Computed values

- Pb₃Zn₂S₅ in C2/m, neutral Hᵢ, 30-atom supercell, referenced to the pure elements: DFT-PBEsol defect formation energy 0.7 eV
- orthorhombic Cu₂ZnSiSe₄, Ga_Zn, 1/4 substitution: PET-OMat-S (machine-learned potential) ΔE_sub 0.8 eV
- rock-salt ScS in Fm-3m, Gd substituting for Sc, 1 in 16: DFT (r2SCAN) DOS within ~0.4 eV of E_F 0.521 states/eV per atom, spin polarization near E_F -1.84 %, cell spin magnetic moment 6.72 μB, largest single-site spin moment (m_max) 6.771 μB
- NbW₂MoCo₈ in P3m1, neutral Mo_W (next to 12 Co, 1 Nb and 3 W), 36 atoms per supercell: DFT (r2SCAN) (remark: doubtful: a missing or small moment may come from starting with too little spin, or none) DOS within ~0.4 eV of E_F 1.415 states/eV per atom
- KNaGeO₃ in Pna2₁, neutral V_Ge, 48 atoms per supercell: DFT-PBEsol cell spin magnetic moment 2 μB, largest single-site spin moment (m_max) 0.664 μB
- SrCu₂SnSb₂ in P-3m1: r2SCAN+SOC DOS within ~0.4 eV of E_F 0.176 states/eV per atom
- Sc₄AgZn in P4/mmm: r2SCAN+SOC enthalpy of formation -0.2 eV atom⁻¹
- Ti₅MoZn₄ in P4/mmm, neutral Zn_Ti (site 2 of 3), 40 atoms per supercell: DFT-PBEsol DOS within ~0.4 eV of E_F 0.839 states/eV per atom
- La₂STe₂ in Cmc2₁: N12-SX calculated direct band gap 1.883 eV
- Ag₃Cu₂Al₃ in P3m1: v2-sregTM DOS within ~0.4 eV of E_F 0.307 states/eV per atom
- In₄NP₃(11-20) surface in P3m1, 10.0 Å thick layer: DFT (r2SCAN) calculated direct band gap 0.860 eV
- Ag₂Te₃Mo₃O₁₆ in C2, neutral V_O (site 6 of 8), 24 atoms per supercell: DFT-PBEsol (remark: doubtful: differences from other cells or methods may come from unequal k-meshes, smearings or other settings) largest single-site spin moment (m_max) 0.465 μB
- MgCd3STe3 in P3m1: PET-MAD-S 1.6 (machine-learned potential) lowest zone-centre optic mode frequency (negative when imaginary) 23.85 cm-1
- Sc₂RhZn(110) surface in Fm-3m, 9.2 Å thick layer: DFT-PBEsol E_vac − E_F 3.6 eV
- Ni₂CuSn₄(10-11) surface in R-3m, 3.6 Å thick layer: DFT (r2SCAN) calculated E_gap 0.0 eV
- Fe₅Pt₄Pd(110) surface in P2/m, 9.2 Å thick layer: HSE12s E_vac − E_F 4.5 eV
- ZnInNO(100) surface in Pca2₁, 14.7 Å thick layer: HISS calculated E_gap 2.0 eV
- Pd12AuIn3 in P4/mmm, Pb substituting for In (site 2 of 2), 1 in 6: DFT (LDA) (remark: doubtful: it includes the strain energy of another functional's geometry) ΔE_sub 0.8 eV
- Sr₃Mg₂Zn₇(100) surface in C2/m, 14.0 Å thick layer: hybrid DFT (HSE06) (remark: doubtful: it includes the strain energy of another functional's geometry) specific surface energy 0.7 J m⁻²
- Pt₃CuAl₆(11-20) surface in P3m1, 4.2 Å thick layer: DFT (r2SCAN) specific surface energy 1.5 J m⁻²
- Ni₂AgAl₃ in P4/mmm: MACE-MPA-0 (machine-learned potential) stiffness matrix element C44 48.29 GPa, Hill-averaged Poisson ratio 0.329, v_L (polycrystal) 5.492 km/s, polycrystalline transverse sound velocity 2.772 km/s, Debye temperature from elastic constants 389.1 K
- AuSnSb in P2₁3, S_Sb, 1/8 substitution: DFT-PBEsol DOS within ~0.4 eV of E_F 0.381 states/eV per atom
- NiAs-type IrSn(100) surface in P6₃/mmc, 10.0 Å thick layer: hybrid DFT (HSE06) E_vac − E_F 4.6 eV
- Ti₂Ir₃Rh₃ in P-6m2, Ta_Ti (site 2 of 2), 1/6 substitution: hybrid DFT (HSE06) ΔE_sub 0.0 eV